Within r2SCAN+U, CoTeO4 [P2_1/c] is found to have a stiffness coefficient c11 of 234 GPa, a stiffness coefficient c12 of 104 GPa, a stiffness coefficient c13 of 119 GPa, a stiffness coefficient c22 of 206 GPa, a stiffness coefficient c23 of 126 GPa and a stiffness coefficient c33 of 342 GPa.
Within r2SCAN, Sr4Au9Al13 [P-6m2] is found to have a ħω_p of 3.81 eV, a root-mean-square Fermi velocity of 5.58 ×10⁵ m/s, a product of resistivity and mean free path of 20.1 ×10⁻¹⁶ Ω m², an ωp,min of 2.66 eV, a maximum Drude plasma frequency of 5.43 eV and a product of resistivity and electron mean free path along the most favourable axis of 10.2 ×10⁻¹⁶ Ω m².
Within r2SCAN + SOC, KYN4H8 [C2/c] is found to have a r2SCAN+SOC band gap of 3.32 eV.
Bi2BaO4 [C2/m] was studied in r2SCAN+rVV10, where its shear modulus μ equals 18.8 GPa, its Young's modulus equals 46.5 GPa, its Poisson's ratio σ equals 0.24, its theoretical density equals 7.80 g/cm3, its bulk modulus of elasticity equals 24.5 GPa and its universal elastic anisotropy index equals 1.9.